Calculated properties

CoMn (P4/mmm) by HSE06 (remark: not the ground state; doubtful) => total magnetic moment per atom 0.81 μ_B/atom
HfTiZr4Ga4 (P4/m) by r2SCAN (remark: doubtful) => total magnetic moment per atom 0.36 μ_B/atom
Br2CuFeI2 (P1), (001)-plane biaxial strain: +2%, cell clamped out of plane by r²SCAN+rVV10 => total magnetic moment per atom 0.00 μ_B/atom
CoRu7Ta2 (P3m1) by HSE06 => total magnetic moment per atom 0.22 μ_B/atom
MnTe4Zr (P-3m1), same cell size and shape as TiMnTe4 by MGGAC => total magnetic moment per atom 0.50 μ_B/atom
Ir3MnO8 (R-3m), uniaxially strained by +2% along [11-20], zero transverse strain by LDA => total magnetic moment per atom 0.21 μ_B/atom
NiCl3 (nickel trichloride) (R-3) by rev-vdW-DF2+SOC => total magnetic moment per atom 0.25 μ_B/atom
NpAsTe (P4/nmm) by WC => total magnetic moment per atom 1.19 μ_B/atom
ordered SnVS0.5Te3.5 (P3m1) by r²SCAN+D3(BJ) => total magnetic moment per atom 0.17 μ_B/atom
AuLiMn (I4mm), up-up-down magnetic order by r2SCAN => total magnetic moment per atom 0.45 μ_B/atom
Mn3TeO8 (P2) by r2SCAN => total magnetic moment per atom 0.92 μ_B/atom
Sc5Co4Ga (P4/mmm), +1.6% uniaxial strain along [100] by r2SCAN => total magnetic moment per atom 0.16 μ_B/atom
L21 Fe2GaTi by r2SCAN (remark: doubtful) => total magnetic moment per atom 0.90 μ_B/atom
Ru2FeAl (Fm-3m), +0.8% biaxial strain in the (110) plane by LDA (remark: not the ground state) => total magnetic moment per atom 0.71 μ_B/atom
Co8PtRh (P4/m), (001)-plane biaxial strain: +3%, cell clamped out of plane by PBEsol => total magnetic moment per atom 1.49 μ_B/atom
Cl6CuMnTl2 (C2/m), 120° spiral magnetic order by PBEsol => total magnetic moment per atom 0.00 μ_B/atom